crystal  space group  system  theory  remark  equilibrium activation energy for diffusion by the vacancy mechanism, relative to its most stable site [eV]
Zr  P6_3/mmc, no. 194  Sb impurity  PBEsol on r2SCAN geometries  the same calculation in r2SCAN missed its lab check on differences between solutes  3.04